Computed values

r2SCAN ΔSCF on r2SCAN+rVV10 geometries predicts that a surface Hf atom (bonded to 7 O; 1.6 Å below the adsorbate-free surface's top heavy atom) beside intact adsorbed NMe3 on hydroxylated monoclinic HfO2(-111), with 2.3 terminal OH and 2.3 bridging OH per nm² (coverage 0.76 per nm²) (remark: its lab check passed, but had no case like this; less sure for a transition metal in a compound) has a XPS chemical shift of Hf 4f7/2 from the substrate component of 0.30 eV, an initial-state Hf 4f7/2 chemical shift referenced to the substrate signal of 0.18 eV and a Hf 4f7/2 final-state shift vs. the substrate line of 0.12 eV.
r2SCAN ΔSCF on r2SCAN+rVV10 geometries gives a Hf atom (in H2HfI2N; bonded to N and 2 I, and to 2 O of the surface) of the adsorbed product of the step O-HfI3* + NH3 → O-HfI2(NH2)* + HI (earlier: HfI4 binds at O-H and loses I as HI) on α-cristobalite SiO2(101) with 4.9 single silanols per nm² (coverage 0.61 per nm²) (remark: not checked against measurements; the product may have lower forms; less sure for a transition metal in a compound) a Hf 4f7/2 core-level shift with respect to Hf bound to 4 I atoms in gaseous HfI4 of -0.58 eV, an initial-state component of the Hf 4f7/2 binding energy shift with respect to Hf coordinated by 4 I atoms in gaseous HfI4 of -0.55 eV and a final-state relaxation contribution to the Hf 4f7/2 chemical shift from hafnium bonded to 4 iodine atoms in the free HfI4 molecule of -0.03 eV.